With DFT-r2SCAN, we obtain for EuCO3 (space group Pnma) a mean Bader atomic volume of europium of 18.2 Å^3, a mean Bader atomic volume of carbon of 2.9 Å^3 and a mean Bader atomic volume of oxygen of 14.3 Å^3.
Calculations on Ta2Ni3Pt2 (space group C2/m) with DFT-r2SCAN yield an interband contribution to ε_2 at 0.5 eV of 23, an interband contribution to ε_2 at 0.75 eV of 17, an interband contribution to ε_2 at 1 eV of 27, an interband contribution to ε_2 at 1.25 eV of 30, an interband contribution to ε_2 at 1.5 eV of 29 and an interband contribution to ε_2 at 2 eV of 22.